K3SrMn2Cl9 (space group P-3m1) | HSE | theoretical direct band gap: 5.43 eV
CsRbPbCl4 (space group No. 107) | r²SCAN shifted to the HSE06 gap + SOC | n_o(589 nm): 1.97 | index of refraction along c at a wavelength of 589 nm: 1.82
ZnGa2Br8 (space group No. 12) | r²SCAN+rVV10 | Ga–Br nearest-neighbor distance: 2.28 Å | Zn–Br nearest-neighbor distance: 2.59 Å
Au2InGeTe4 (space group No. 82) | r²SCAN+rVV10 | Au–Te nearest-neighbor distance: 2.72 Å | Ge–Te nearest-neighbor distance: 2.76 Å | In–Te nearest-neighbor distance: 2.82 Å